{"compound": "wurtzite aluminum nitride", "space_group": "P63mc", "system": "germanium incorporated on the aluminum sublattice next to germanium incorporated on the aluminum sublattice, charge -1, spin 1/2, about Cs symmetry, nucleus: Al with 4 N at 1.85 to 1.89 Å, 5.0 Å from the atom with the most spin", "method": "HSE06", "remark": "this charge is never the stable one; the isotropic part lacks core polarization", "²⁷Al isotropic hyperfine coupling constant [MHz]": 13.4, "b(²⁷Al) = (A_∥ − A_iso)/2 [MHz]": 0.73}